DFT results

NiPt5Cu4Ga2 (C2/m) by PBEsol+DMFT => theoretical E_g 0.00 eV
monoclinic BiS4Sb3Te2 (Cm), uniaxial [010] strain of +2%, laterally clamped by PBEsol+D3(BJ) => theoretical E_g 0.53 eV
orthorhombic CdMgTe2 (Pmc2_1) by HSE06 => theoretical E_g 2.38 eV
trigonal CsIO6Pb (P312), using the CsGeO6I cell parameters by HSE06 => theoretical E_g 4.40 eV
tetragonal GePdSi (I4mm) by OFR2 => theoretical E_g 0.00 eV
monoclinic As2Bi6La3Sb (C2/m), -0.5% (010) biaxial strain by HISS+SOC => theoretical E_g 0.00 eV
CaAuNiGe2 (I-4m2) by HISS+SOC => theoretical E_g 0.00 eV
tetragonal LiPt2Y (I4/mmm), using the YPt2Cu cell parameters by GGA-PBEsol => theoretical E_g 0.00 eV
rhombohedral Se4SnTeZn4 (R3m) by HISS => theoretical E_g 1.81 eV
monoclinic BrCl3CsRbTl2 (Pm) by GGA-PBEsol => theoretical E_g 3.12 eV
hexagonal Cu4LaLuNi6 (P6/mmm) by LDA (VWN) => theoretical E_g 0.00 eV
cubic SiV6W (Pm-3) by HSE06 => theoretical E_g 0.00 eV
monoclinic Cl4RbSTa (C2), +1% (010) biaxial strain by r²SCAN50 => theoretical E_g 6.22 eV
MgSbSeSI (C2/m) by HSE06 => theoretical E_g 1.91 eV
trigonal Ga5In3P8 (P3m1) by OFR2 => theoretical E_g 0.80 eV
rhombohedral CsF6Rh (R-3) by HISS => theoretical E_g 3.07 eV